Calculated properties

We ran r²SCAN on hydrogen interstitial close to the amorphous Al2O3/amorphous InGaZnO4 interface (0.4 Å from interface 2 in a-InGaZnO4, bonded to 1 O for q = +1 and to 1 In for q = -1, EF at the VBM of a-InGaZnO4, relative to H2 molecules) (remark: one site in one model; its depth differs with its charge; not checked against measurements) and found that its defect formation energy in charge state -1 is 2.74 eV.

We ran HSE06 (relaxed in HSE06) on an interstitial O2 molecule in a-InGaZnO of composition In:Ga:Zn = 1:3:2 (void-adjacent site where it sits as triplet O2 in charge state 0, neither O bonded to a metal, EF at the CBM, relative to O2 gas) (remark: a learned potential made the glass; not checked against measurements, and a related check on crystals missed; without dispersion; one site in one model) and found that its formation energy in charge state 0 is 0.98 eV, its formation energy in charge state -1 is 0.32 eV and its formation energy in charge state -2 is -0.85 eV.

We ran r2SCAN+rVV10//rev-vdW-DF2 on the adsorbed Ta(CH3OH)(CH3O)2N species on the N-terminated (10-11) facet of ε-phase TaN (remark: the same calculation in rev-vdW-DF2 missed its lab check) and found that its reaction energy of formation from solid tantalum and the gases CH4, H2O, NH3 and H2 is -2.75 eV.

When the N_O defect in a-In-Ga-Zn-O with a cation ratio of In:Ga:Zn = 2:2:1 (in place of an O atom that was bonded to Ga at 1.82 and 1.86 Å and Zn at 1.95 Å, Fermi level at the bottom of the conduction band, with 1/2 N2 and 1/2 O2 as references) is calculated with HSE06 (relaxed in HSE06) (remark: a learned potential made the glass; not checked against measurements, and a related check on crystals missed; one site in one model), the formation energy in charge state +1 is 5.42 eV, the formation energy in charge state 0 is 4.45 eV and the formation energy in charge state -1 is 4.28 eV.

When cyclo[C(CC)CCCHCHCH]* on Ru(10-15) is calculated with optB88-vdW//rev-vdW-DF2 (remark: the same calculation in rev-vdW-DF2 missed its lab check), the formation energy w.r.t. CH4(g) + H2(g) is 7.98 eV.

We ran HSE06 (relaxed in HSE06) on Cl on O's site in amorphous In-Ga-Zn oxide (In:Ga:Zn = 1:1:4) (at an O site originally bonded to Zn at 1.91 Å, Zn at 1.92 Å, In at 2.08 Å, Fermi level at the conduction band minimum, against ½Cl2 and ½O2) (remark: a learned potential made the glass; not checked against measurements; one site in one model) and found that its formation energy in charge state +1 is 0.89 eV.

We ran r2SCAN+rVV10//rev-vdW-DF2 on CH3CH adsorbed on Co/Si-terminated CoSi(100) (remark: the same calculation in rev-vdW-DF2 missed its lab check; the slab's lower magnetic state isn't used) and found that its formation energy w.r.t. CH4(g) + H2(g) is 1.29 eV.

When Ti(N(CH3)2)Cl adsorbed on Al-terminated Al3Ti(110) is calculated with rev-vdW-DF2 (remark: this method missed its lab check; the program warned about an electronic state), the reaction energy of formation from solid titanium and the gases CH4, NH3, HCl and H2 is -1.22 eV.